First-principles data

hexagonal C₂MoY (space group P6₃/mmc, hexagonal) by HSE06 hybrid DFT => min. optical phonon freq. at Γ (imag. as negative) 132.4 cm^-1